Computed values

HSE06-D3(BJ)//r2SCAN+rVV10 with a CCSD(T) cluster correction predicts that the reaction N-H* + BCl3 → N-BCl2* + HCl (first ligand exchange) on α-cristobalite SiO2(101) surface with 4.9 NH2/nm² (slab area 1.63 nm² per cell) (remark: r2SCAN+rVV10 missed its lab check on barriers; the surface is metastable, as it has a lower form) has an Ea (from the adsorbed state) of 0.81 eV, a TS energy relative to isolated reactants of -0.86 eV, an Ea,rev (from adsorbed products) of 0.21 eV and an overall Ea (max. rise from any state to a later state, incl. desorption) of 0.98 eV. HSE06-D3(BJ)//r2SCAN+rVV10 predicts that the reaction SnH2* → Sn* + H2(g) (elimination from an adsorbed fragment; the group's H leaves with one of its own H atoms) bridging neighbouring atoms of two dimers in one row (Ge and Ge) on otherwise bare Ge(001)-(2×1) (periodic surface cell, 2.56 nm²) (remark: not checked against measurements; a state with two lone dangling bonds may have a lower, spin-polarized form; the surface rearranged as it relaxed) has an energy barrier of 0.94 eV and an activation energy of the reverse reaction starting from the adsorbed products of 0.73 eV.